We ran rev-vdW-DF2 on the decomposition of chemisorbed or physisorbed OSiO to surface-bound SiO and O on Co/Si-terminated CoSi(100) and found that its Si-O distance in the transition state (breaking bond) is 3.25 Å, its magnitude of the transition state's imaginary frequency (rigid slab) is 96 cm-1, its net Bader charge on the adsorbate in the transition state is -1.86 e and its zero-point correction to the forward barrier is -0.03 eV. We ran rev-vdW-DF2 on the reaction Si(CH3)(OC(CF3)(CHC(CF3)(O)))* → hfac* + SiCH3* on Ru(0001) (hfac: hexafluoroacetylacetonate) and found that its Si-O distance in the transition state (breaking bond) is 2.67 Å, its magnitude of the transition state's imaginary frequency (rigid slab) is 51 cm-1, its net Bader charge on the adsorbate in the transition state is -0.76 e and its zero-point correction to the forward barrier is -0.02 eV. When the reaction cyclo[C(CH3)CHC(CH3)OSiO]* → SiOC(CH3)(CHC(CH3)(O))* on Rh(111) is calculated with rev-vdW-DF2, the Si-O distance in the transition state (breaking bond) is 2.31 Å, the magnitude of the transition state's imaginary frequency (rigid slab) is 110 cm-1, the net Bader charge on the adsorbate in the transition state is 0.38 e and the zero-point correction to the forward barrier is -0.06 eV. When the decomposition of chemisorbed or physisorbed OSiO to surface-bound SiO and O on Al/Ir-terminated IrAl(110) is calculated with rev-vdW-DF2, the Si-O distance in the transition state (breaking bond) is 2.85 Å, the magnitude of the transition state's imaginary frequency (rigid slab) is 131 cm-1, the net Bader charge on the adsorbate in the transition state is -1.83 e and the zero-point correction to the forward barrier is -0.06 eV. We ran rev-vdW-DF2 on OSiO* → SiO* + O* on the Si-terminated C54-TiSi2(111) surface (remark: the surface itself rearranges) and found that its Si-O distance in the transition state (breaking bond) is 2.67 Å, its magnitude of the transition state's imaginary frequency (rigid slab) is 119 cm-1, its net Bader charge on the adsorbate in the transition state is -1.94 e and its zero-point correction to the forward barrier is -0.01 eV. When the reaction OSiO* → SiO* + O* on Mo(110) is calculated with rev-vdW-DF2, the Si-O distance in the transition state (breaking bond) is 2.14 Å, the magnitude of the transition state's imaginary frequency (rigid slab) is 170 cm-1, the net Bader charge on the adsorbate in the transition state is -1.59 e and the zero-point correction to the forward barrier is -0.02 eV. We ran rev-vdW-DF2 on the decomposition of chemisorbed or physisorbed OSiO to surface-bound SiO and O on Al/Ni-terminated NiAl(110) and found that its Si-O distance in the transition state (breaking bond) is 2.38 Å, its magnitude of the transition state's imaginary frequency (rigid slab) is 78 cm-1, its net Bader charge on the adsorbate in the transition state is -1.89 e and its zero-point correction to the forward barrier is -0.05 eV.